Simulation summary

[DFT-r2SCAN] LaLiPdSn (F-43m): energy separation between the two highest valence bands = 0.02 eV
[r2SCAN+rVV10] Na5InCl8 (Cmmm): energy separation between the two highest valence bands = 0.04 eV